DFT results

Calculations on the reaction SiH2Cl2(g) → SiHCl2* + H* (dissociative adsorption) at two bonded surface atoms (bare Si and bare Si) on otherwise H-covered Si(110) (1.25 nm² cell) with transition-state theory on RPBE//r2SCAN+rVV10 (remark: r2SCAN+rVV10 missed its lab check on barriers) yield a log10 of the rate of crossing the barrier in s⁻¹ (from the gas at 1 Torr, per free site, 400 °C) of -4.0, a log10 of the rate of crossing the barrier in s⁻¹ (from the gas at 1 Torr, per free site, 600 °C) of -2.8, a log10 of the rate of crossing the barrier in s⁻¹ (from the gas at 1 Torr, per free site, 800 °C) of -2.0 and a log10 of the rate of crossing the barrier in s⁻¹ (from the gas at 1 Torr, per free site, 1000 °C) of -1.5.

With transition-state theory on RPBE//r2SCAN+rVV10, we obtain for the etch step (*O)3SiF + COF2(g) → (*O)2SiF2 + *OCOF (COF2 breaking the Si-O back bond) on amorphous SiO2 with 4.1 OH per nm² (at the Si that starts bonded to F at 1.58, O at 1.60, O at 1.61 and O at 1.63 Å, whose 1.63 Å bond breaks, 1.45 nm² cell) (remark: r2SCAN+rVV10 missed its lab check on barriers; one patch of a glass that a learned potential made; one site of one small amorphous model; the reference surface relaxed to a lower form; the surface is metastable, as it has a lower form) a log10 of the rate of crossing the barrier in s⁻¹ (from the gas at 1 Torr, per free site, 25 °C) of -37.8, a log10 of the rate of crossing the barrier in s⁻¹ (from the gas at 1 Torr, per free site, 250 °C) of -21.4 and a log10 of the rate of crossing the barrier in s⁻¹ (from the gas at 1 Torr, per free site, 600 °C) of -12.4.

With transition-state theory on RPBE//r2SCAN+rVV10, we obtain for the reaction Si3H8(g) → SiH(SiH3)2* + H* (dissociative adsorption) at neighbouring atoms of two dimers in one row (bare Ge and bare Ge) on adsorbate-free Si(001)-(2×1) (in-plane supercell area 2.36 nm²) (remark: r2SCAN+rVV10 missed its lab check on barriers; a state with two lone dangling bonds may have a lower, spin-polarized form) a log10 of the rate of crossing the barrier in s⁻¹ (from the gas at 1 Torr, per free site, 400 °C) of -5.5, a log10 of the rate of crossing the barrier in s⁻¹ (from the gas at 1 Torr, per free site, 600 °C) of -4.1, a log10 of the rate of crossing the barrier in s⁻¹ (from the gas at 1 Torr, per free site, 800 °C) of -3.1 and a log10 of the rate of crossing the barrier in s⁻¹ (from the gas at 1 Torr, per free site, 1000 °C) of -2.5.